[PBEsol] BaSrGa2As2 (#6): mean distance from the Ga site to its 3 nearest neighbours = 2.653 Å